DFT results

Crystal	Symmetry	Case	Method	Remark	Result
diamond-cubic Ge	Fd-3m	Er on Ge's site	r²SCAN	-	dNN(Er–Ge) at q = +1 2.68 Å; Er dopant offset from the lattice site at q = +1 1.06 Å; dNN(Er–Ge) at q = -1 2.78 Å; Er dopant offset from the lattice site at q = -1 1.11 Å
clean NiAl(110) surface after uptake of 1.1 I atoms/nm²	-	reaction I(g) → I(surface), 0.92 nm² cell	RPBE//r2SCAN+rVV10	r2SCAN+rVV10 missed its lab check	avg. reaction energy, zero to current coverage -2.08 eV
H/GaN(000-1)	-	neutral In atom on Ga's site, H on three top atoms in four, 1.05 nm² cell	r2SCAN+rVV10	-	Bader charge of the In atom (in the second atomic layer) 1.60 e; Bader charge of the In atom (in the fourth atomic layer) 1.58 e; Bader charge of the In atom (in the sixth atomic layer) 1.58 e
Sc- and Ta-codoped o-ZrO2 (Pca2₁), Sc at 6.25% and Ta at 6.25% of the cation sublattice	-	stress-free, one quasi-random Zr28Sc2Ta2O64 cell, uniform polarization reversal with the polar and spacer layers swapping roles	r2SCAN+rVV10	-	mean anion displacement relative to the cations 0.572 Å; path-averaged effective charge of an anion -1.97 e
Pca2_1 Hf0.5Zr0.5O2 (011) slab in vacuum (12 cation layers)	-	polar axis c, Hf and Zr in alternate planes, with 1 × (OH⁻ added on the positive face and H⁺ added on the negative face) per 37 Å² cell	one-shot HSE06 on r2SCAN+rVV10 orbitals and geometries	not checked against measurements; sensitive to the arrangement of H; the k-mesh can miss a band edge	IP of the P+ surface 7.79 eV; IP (P⁻ surface) 6.40 eV; electron affinity (positive polarization face) 2.77 eV; electron affinity (EA) on the face with negative polarisation charge 1.38 eV; calculated band gap (counting any surface states) 5.0 eV
Cu solute at the coincidence interface between Ru(0001) and Ti(0001)	-	one solute atom per 1.01 nm², matched at 16:13 surface cells, rotated by 13.9°, Ti strained by 2.2% and 2.2%	r²SCAN	not checked against measurements; an idealized interface, with no sites tried inside the Ti; the conductor would break within itself first	fracture-surface segregation energy of a solute in Ru, from a bulk substitutional site to the Ru fracture surface, negative if bound -0.90 eV
amorphous Al2O3 with 7.2 OH per nm²	-	inhibitor layer of 1,2-ethanedithiol (bound by ethanedithiol + OH* → C2H5S2* + H2O), 1.11 nm² cell	HSE06-D3(BJ)//r2SCAN+rVV10	r2SCAN+rVV10 missed its lab check on layers' densities and losses; one patch of a glass that a learned potential made; the full layer is unfavourable at 200 °C and 100 Pa; the slab has a lower form	saturation uptake per unit area, until sites run out or further molecules gain over 0.5 eV less than the first 2.7 molecules per nm²
formation of Al(CH3CH(CH2)CH3)2* and CH3CH(CH2)CH3* from Al(CH3CH(CH2)CH3)3* on the Al3Sc(111) slab with both Al and Sc in the terminating layer	-	-	RPBE//rev-vdW-DF2	the reactant is unbound in this method, so this means little	transition-state energy relative to the adsorbed reactant 0.31 eV
gas-phase dissociative ionization e⁻ + SnCl4(OMe2) → SnCl3(OMe2) + Cl⁺ + 2 e⁻	-	-	ωB97M-V//ωB97X-D3(BJ)	not checked against measurements	thermodynamic threshold energy at 0 K 16.46 eV
wurtzite GaN	P63mc	F in an interstitial position complexed with F substituting for N, charge +1, atom: F with 2 Ga at 1.92 to 1.93 Å and 1 F at 2.13 Å, part of the defect	PBEsol ΔSCF on r2SCAN geometries	such values missed their lab check, which had only other elements	F 1s binding energy minus that of fluorine substituting for nitrogen in charge state +2 -1.33 eV
amorphous InGaZnO4 (cooled at 270 K/ps)	-	O atom (bonded to 1 In, 1 Ga and 2 Zn; to 2 In and 2 Zn without the defect; 3.44 Å from the defect) at interstitial H (charge +1; as a hydroxyl; nearest metals Zn at 2.3 Å, In at 2.6 Å, Ga at 2.6 Å, Zn at 2.7 Å and In at 3.0 Å)	LAK on r2SCAN geometries	such values missed their lab check; a learned potential made the glass	NQCC C_Q for ¹⁷O -1.67 MHz
SiFI3 adsorbed on Si-terminated TaSi2(10-12)	-	-	r2SCAN+rVV10//rev-vdW-DF2	the same calculation in rev-vdW-DF2 missed its lab check	adsorption energy E_ads (negative = bound) -0.65 eV; ΔE_form (ref. HF(g), SiH4(g), HI(g), H2(g)) -3.97 eV
amorphous SiO2 surface bearing 4.1 OH groups per nm²	-	reaction C4H10O3P* + H2 → BuPO3H2 + H* at a full inhibitor layer of butylphosphonic acid (bound by BuPO3H2 + OH* → PC4H10O3* + H2O; 3.4 per nm²), 1.45 nm² cell, gas at 10 Pa	transition-state theory on rev-vdW-DF2//r2SCAN+rVV10	r2SCAN+rVV10 missed its lab check on layers' densities and losses; one patch of a glass that a learned potential made; the slab has a lower form	Arrhenius activation energy Ea with the adsorbed state as initial state, T = 250 °C 1.44 eV; base-10 logarithm of the unimolecular rate constant from the adsorbed state in s⁻¹ at 250 °C -4.7; log10 of the backward rate constant (s⁻¹) at 250 °C 3.9; Arrhenius activation energy of the gaseous product's desorption step, 250 °C 1.12 eV; log10 of the desorption rate constant of the gaseous product in s⁻¹ at 250 °C 8.6; log10 of the reactive sticking coefficient at 250 °C -17.8
single Zr atom on suspended monolayer h-BN with a six-atom nanopore (one ring missing)	-	where it lands, in a periodic sheet of 66 atoms	r2SCAN+rVV10	-	highest occupied level relative to vacuum on the atom side -5.21 eV; lowest unoccupied level relative to vacuum on the atom side -3.86 eV
gas-phase reaction Si(NEtMe)4 + NH3 → Si(NH2)(NEtMe)3 + HNEtMe	-	-	ωB97M(2)//PBE0-D3(BJ)	not checked against measurements; the barrier from the reactants' complex may be much higher	Δ‡H (one step, 298 K, from separated reactants) 166.5 kJ mol⁻¹
Mo segregated to the Σ11 (113)[1-10] symmetric tilt GB in face-centred cubic Ir	-	substituting for Ir, 1.17 solute atoms per nm²	r2SCAN + Landauer transport	this method missed its lab check on pure metals' clean boundaries; the solute hardly binds there; the solute's site lies off the boundary plane; may not be converged	solute-induced increase in specific grain boundary resistance 0.060 fΩ m²; AR 0.344 fΩ m²; ⟨R⟩, average electron reflection probability 41.2 %; area-normalised Landauer conductance, G/A 1.198 ×10¹⁵ S/m²
cubic Na3AgIn2	Fd-3m	r2SCAN structure	LAK + Boltzmann transport with a constant mean free path	the same calculation in r2SCAN missed its lab check; may not be converged	apparent carrier conc. n_Hall at 295 K (from magnitude of avg. RH) 1.38 ×10²² cm⁻³; Hall mobility at 295 K divided by the mean free path in nm 1.45 cm2/V·s
delta′-Al3Li	Pm-3m	-	PBEsol + Boltzmann transport with electron-phonon scattering	the same calculation in r2SCAN missed its lab check on Hall coefficients for a constant mean free path	ordinary low-field Hall coefficient RH at 295 K (negative for electrons) 0.212 ×10⁻¹⁰ m³/C; Hall mobility limited by electron-phonon scattering at T = 295 K 4.5 cm2/V·s
an isolated pair of neutral K and Zn atoms	-	lowest electronic state found, relative to the separate atoms	scalar-relativistic MP2	not checked against measurements	interaction potential at an internuclear distance of 3 Å 0.197 eV; interaction potential at an internuclear distance of 3.25 Å 0.069 eV
clean Si-Co-Si trilayer-terminated CoSi2(111)	-	Cl atom (bonded to Si and Co of the surface; one of 2 alike) of reacted Cl2 (split into 2 × Cl (on Co and Si)), coverage 0.91 per nm²	PBEsol ΔSCF on r2SCAN+rVV10 geometries	its lab check passed, but had no case like this; other products may be lower	EB(Cl 2p3/2) (EF = 0, calibrated to one experimental line) 198.81 eV
reaction Ti(N(CH3)2)Cp(NH)* → TiCp(NH)* + N(CH3)2* on N/Ti-terminated TiN(100)	-	-	rev-vdW-DF2	this method puts whole depositions too far uphill	ΔE of reaction with adsorbates at infinite separation 1.31 eV
bare Co(0001)	-	HfI4 adsorbed, 0.84 nm² cell, gas at 10 Pa	transition-state theory on r2SCAN+rVV10	-	log10(equilibrium coverage) of the molecularly adsorbed species at 250 °C, as a fraction of sites and with reactions neglected 0.0
monoclinic ZrO2	P21/c	Cu substituting for Zr, charge -3, atom: Zr with 7 O at 1.95 to 2.32 Å, 4.1 Å from the defect	r2SCAN ΔSCF	such values missed their lab check, which had only other elements; less sure, as charge may have moved towards the hole	Zr 3d BE shift vs. pristine crystal -0.91 eV; screening contribution to the Zr 3d binding-energy shift with respect to the pristine crystal -0.11 eV
Si2H6 on 4H-SiC(0001) terminated by one OH group per surface Si atom	-	coverage 1.02 per nm², intact	r2SCAN+rVV10	an idealized termination	change in vacuum level on adsorption 0.03 eV
hexagonal MoS2	P63/mmc	cleavage along the (0001) plane, 2H polytype, cut between atomic planes 3.10 Å apart, with S outermost on both sides	optB88-vdW on rescaled r2SCAN+rVV10 geometries	not checked against measurements	relaxed work of separation W_sep in the 1×1 surface cell (both surfaces combined) 0.418 J/m2; unrelaxed work of separation (both surfaces combined) 0.418 J/m2; σ_max in rigid decohesion (estimated at the r2SCAN+rVV10 peak-traction opening) 1.92 GPa
amorphous multicomponent oxide with In, Ga and Zn cations in a mole ratio of 1:4:1	-	O atom (bonded to 1 In and 2 Ga; 3.22 Å from the defect) at interstitial H (charge -1; as H on metal; nearest metals Ga at 1.6 Å, Ga at 2.9 Å, Ga at 3.1 Å, In at 3.2 Å and In at 3.2 Å)	r²SCAN	not checked against measurements; a learned potential made the glass; usually not the lowest form at this charge; includes a lasting rearrangement of the glass; without the cell's charged background, about 0.2 eV higher per unit of positive charge; with the core hole its sign may differ	O 1s binding energy shift without final-state effects, relative to the O average in the defect-free film -0.02 eV; O 1s binding energy shift in the initial-state approximation, relative to the same atom without the defect 0.00 eV
amorphous multicomponent oxide with In, Ga and Zn cations in a mole ratio of 1:2:1	-	In atom (bonded to 6 O at 2.11 to 2.27 Å), defect-free, quenched sample 1	r²SCAN	such values missed their lab check, which had only other elements; a learned potential made the glass; the sign means little, as η is near 1	indium-115 quadrupolar coupling C_Q 159 MHz; η (EFG) 0.99
an adlayer of NO on Si-terminated Mo3Si(110)	-	1.35 nm² cell	optB88-vdW//rev-vdW-DF2	not checked against measurements; the surface itself rearranges	mean adsorption energy per adsorbate at 11.8 per nm² (negative values mean binding) -1.95 eV; mean adsorption energy per adsorbate at 13.3 per nm² (negative values mean binding) -1.75 eV; mean adsorption energy per adsorbate at 14.0 per nm² (negative values mean binding) -1.69 eV
beta-Si3N4	-	C substituting for Si complexed with C substituting for N, charge +2, spin 1/2, on the N site with 3 Si at a mean 1.73 Å, about Cs symmetry	PBEsol on HSE06 geometries	-	total carbon spin population 0.70 electrons; total nitrogen spin population 0.23 electrons; total silicon spin population 0.07 electrons
zinc-blende SiGe	F-43m	interstitial F next to interstitial O, an ordered alloy, in its lowest form at each charge	HSE06	not checked against measurements	relaxation volume for q = -1, EF at the VBM 15.5 Å3; trace of the relaxation volume tensor for q = -1, EF at the CBM 18.2 Å3; (dE_f/dε_∥)_min over orientations, (001) biaxial strain, tension positive, q = -1, EF = E_VBM -114 meV/%; maximum dE_f/dε over defect orientations for biaxial tensile strain in the (001) plane, q = -1, EF at the VBM -102 meV/%; rate of change of the formation energy with uniaxial-stress tensile strain along [110], q = -1, Fermi energy at the valence band edge, lowest value over orientations -102 meV/%; formation energy change per unit tensile strain under [110] uniaxial stress, highest value over orientations, q = -1, EF at the valence band maximum 3 meV/%
single interstitial Mg atom in a-In2O3	-	charge +2, mean over cells	HSE06 on r2SCAN geometries	not checked against measurements; a learned potential made the glass	migration barrier over 10 Å from the lowest-energy site 2.01 eV
gaseous Fe(cod)(CO)3	-	cod: 1,5-cyclooctadiene	PBE0-D3(BJ)	-	smallest Fe-C interatomic distance, central atom to ligand 1.751 Å; maximum Fe-C distance between the central atom and its ligands 2.187 Å; q_IAO of the central Fe 0.62 e; Bader charge of the central Fe atom 0.72 e